When Cd₄SSe₃ (R3m) (biaxial ε∥ = +2%, (0001) plane) is calculated with LDA, the strain energy is 6.167 meV atom⁻¹ and the mean in-plane stress (negative in compression) is 1.828 GPa. When V₂MoCr (Fm-3m) (under uniaxial strain of +1.5% in the [110] direction) is calculated with MACE-MPA-0 (machine-learned potential), the strain energy is 1.368 meV atom⁻¹ and the tension-positive uniaxial stress is 2.203 GPa. We ran Stillinger-Weber (force field) on zinc blende CdTe (F-43m) (shear strain of +4.5% between the [001] and [110] directions) and found that its strain energy is 3.854 meV atom⁻¹ and its shear stress is 0.796 GPa. When rhombohedral graphite (C) (under uniaxial strain of -1% in the [11-20] direction) is calculated with LDA, the strain energy is 3.119 meV atom⁻¹ and the tension-positive uniaxial stress is -10.88 GPa.